Calculated properties

compound & space group & system & functional & result \\
\hline
hexagonal BiInNi$_{4}$ & P-6m2 & under 8 GPa & rSCAN & mean atomic volume 13.6 Å^3/atom \\
AlB2-type ScB2 & P6/mmm & +2% uniaxial strain along [11-20] & LDA & density of states within about 0.2 eV of the Fermi energy 0.309 states/eV per atom; mean Fermi speed 5.932 10⁵ m/s \\
NaCoZr2F11 & C2/m & - & HSE06 & net magnetization 0.20 μ_B/atom \\
rhombohedral Ag$_{2}$I$_{3}$ & R-3c & under 8 GPa & PET-MAD-S 1.6 (machine-learned potential) & mean atomic volume 26.8 Å^3/atom \\
rhombohedral MgGeN$_{2}$ & R3m & -1.6% equibiaxial strain in (0001) & r2SCAN & E$_{strain}$ 7.371 meV/atom; average in-plane stress (tensile positive) -6.108 GPa \\
PtSSe & - & sheet & LDA & average in-plane Young's modulus Y$_{2D}$ 74.02 N/m \\
orthorhombic GeSc$_{2}$S$_{2}$Te$_{2}$ & Imm2 & - & PBE & heat of formation -0.98 eV per atom \\
orthorhombic Bi$_{2}$TeO$_{6}$ & Cmce & - & PBEsol & electron effective mass 0.45 m₀ \\